Calculations on Na3Fe5O12 [I41/acd] with r²SCAN+U yield a total magnetic moment per atom of 0.15 μB per atom.